Task: estimate the r²SCAN result for N on O's site in amorphous InGaZnO4 (at an O site originally bonded to Ga at 1.82 Å, In at 2.10 Å, In at 2.11 Å) (remark: a learned potential made the glass; not checked against measurements, and a related check on crystals missed; a single hole may be bound too weakly; one site in one model; in a larger cell the conduction band may take its electrons).
Answer: (-/0) CTL below the CBM -0.18 eV and (-/0) CTL above the VBM 1.43 eV